We ran PBEsol on LiHg2BSe4 (space group I-4) (+3% biaxial strain in the (001) plane) and found that its ΔE vs. the undeformed cell is 7.438 meV per atom and its mean biaxial stress (tension positive) is 1.686 GPa.